Compound	Space group	Functional	Result
Au3La6N	No. 14	r²SCAN	number of electrons in occupied 2p states per N atom 3.9; occupied N 2p band center relative to the Fermi level -3.20 eV
NpY3K4Se8	No. 166	r2SCAN+rVV10	number of electrons in occupied 4p states per Se atom 4.9; band center ε_4p − E_VBM of occupied Se states -2.66 eV